| Crystal | Space group | System | experiment | Functional | Formation energy [eV per atom] |
|---|---|---|---|---|---|
| InB | P-3m1 | - | - | r2SCAN | 0.07 |
| CoO4Zn3 | P3m1, trigonal | - | - | r2SCANh | -1.59 |
| AuBiW5 | P4mm, tetragonal | - | - | r2SCAN | 0.05 |
| Sn2OBr2·H2O | P42, tetragonal | - | - | r2SCAN+rVV10 | -1.01 |
| O4Sn2Zr | I4/mmm, tetragonal | - | - | r2SCAN | -2.33 |
| NPTe | P-1, triclinic | - | - | r2SCAN+rVV10 | -0.14 |
| B2Ge2O7 | C2, monoclinic | - | - | r2SCAN | -2.08 |
| Mo2O4Sr | P4/mmm, tetragonal | spin-paired calculation | - | r2SCAN | -2.29 |
| CuO6SbTi2 | P-1, triclinic | - | - | r2SCAN+rVV10 | -2.41 |
| CrGa4Ge | C2/m | - | - | r2SCAN | -0.02 |
| Sc2W | P4/nmm, tetragonal | - | - | r2SCAN | 0.07 |
| F6SbSc | Imm2, orthorhombic | - | - | r2SCAN+rVV10 | -3.35 |
| Ga7H4K8MnO20 | P1, triclinic | - | - | r2SCAN | -1.80 |
| CoZnZr3 | Cmcm, orthorhombic | - | - | r2SCAN | -0.21 |
| Al2N3Zr | P3m1, trigonal | - | - | r2SCAN | -1.70 |
| O2SnSr | P4/nmm, tetragonal | - | - | r2SCAN | -2.02 |
| Cu2NiS4Ta | P-42m, tetragonal | - | - | r2SCAN+rVV10 | -0.65 |
| CsN5Re2 | P321, trigonal | - | - | HSEsol | 0.14 |
| Mo7O40ScZn24 | P3, trigonal | spin-paired calculation | - | r2SCAN | -1.83 |
| B4Si3 | P-1, triclinic | - | - | r2SCAN | 0.04 |
| AsFeMg | P4/nmm, tetragonal | - | - | PBEsol | -0.35 |
| N5W3 | Cm, monoclinic | - | - | r2SCAN | -0.49 |
| AlGe3N5 | Pna21, orthorhombic | - | - | r2SCAN | -0.43 |
| cobalt monophosphide | P63/mmc, hexagonal | - | CoP (Pnma): formation enthalpy -35 kcal/mol (298 K) | r2SCAN+rVV10 | -0.44 |